Simulation summary

Sr3WO6 (R-3, No. 148) by r2SCAN+rVV10 → electron band mass 1.56 m_0
Ta3O6N (Cm, No. 8) by r2SCAN+rVV10, without spin-orbit coupling, over all directions → electron band mass 0.89 m_0
YAl3N4 (Cm, No. 8) by r2SCAN, over all directions → electron band mass 0.30 m_0
Ca2PN3 (Cmce, No. 64) by r2SCAN → electron band mass 0.63 m_0
Al2SbP (I-42d) by r2SCAN+rVV10 → electron band mass 0.36 m_0
Sr2CaTeO6 (P21/c, No. 14) by HSE06 with spin-orbit coupling where it matters, over all directions → electron band mass 0.49 m_0
tetragonal BaO2 (I4/mmm, No. 139) by r2SCAN+rVV10 → electron band mass 0.57 m_0
Sn3WO6 (C2/c, No. 15), carriers: electrons by HSE06 with spin-orbit coupling where it matters, over all directions → electron band mass 0.78 m_0
Mg2ZnO3 (P-3m1) by HSE06 with spin-orbit coupling where it matters, over all directions → electron band mass 0.34 m_0
MgZrO3 (R-3, No. 148) by r2SCAN+rVV10 → electron band mass 3.64 m_0
Al2SnSe (I-42d, No. 122) by r2SCAN, without spin-orbit coupling, over all directions → electron band mass 0.37 m_0
KTbS2 (R-3m, No. 166) by r2SCAN → electron band mass 0.55 m_0
MgCdO2 (R-3m, No. 166) by r2SCAN, without spin-orbit coupling, over all directions → electron band mass 0.26 m_0
SrCu2GeS4 (P3121, No. 152) by r2SCAN → electron band mass 0.44 m_0
CaFe2O4-type SrY2O4 by HSE06 with spin-orbit coupling where it matters, over all directions → electron band mass 0.77 m_0
Cd2ZnS3 (Cmc21, No. 36) by r2SCAN+rVV10, without spin-orbit coupling, over all directions → electron band mass 0.18 m_0
Ca2Cu2HfS5 (C2/m, No. 12) by r2SCAN, without spin-orbit coupling, over all directions → electron band mass 0.49 m_0
alpha-SnWO4 by r2SCAN+rVV10 → electron band mass 1.77 m_0
Zn2In2O5 (R3m, No. 160) by HSE06 with spin-orbit coupling where it matters, over all directions → electron band mass 0.24 m_0
stannite Ag2CdGeSe4 by r2SCAN+rVV10, without spin-orbit coupling, over all directions → electron band mass 0.07 m_0
HgCdTeS (R3m, No. 160), carriers: electrons by HSE06 without spin-orbit coupling, over all directions → electron band mass 0.07 m_0
LaYO2(O2) (Cm, No. 8) by HSE06 with spin-orbit coupling where it matters, over all directions → electron band mass 1.04 m_0
Ca2Sn3O8 (C2/m, No. 12) by r2SCAN, without spin-orbit coupling, over all directions → electron band mass 0.38 m_0
ScGa3N4 (Cm, No. 8) by HSE06 with spin-orbit coupling where it matters, over all directions → electron band mass 0.24 m_0